DFT-r2SCAN run on cubic Li3Sn [Fm-3m] finished: theoretical band gap = 0.00 eV
DFT-HSE06 run on δ-caesium tin iodide finished: theoretical band gap = 2.68 eV
DFT-HSE06 run on triclinic HgC4F6 [P-1] finished: theoretical band gap = 5.02 eV
DFT-HSE06 run on CeThO4 [P4/mmm] finished: theoretical band gap = 3.28 eV